Simulation summary

TiCoGe [P-62m, #189] by DFT-PBE => formation energy per atom -0.59 eV atom⁻¹
Zr₄PtPd₃Si₂Ge₂ [Pm, #6] by PET-OMat-S (machine-learned potential) => formation energy per atom -0.99 eV atom⁻¹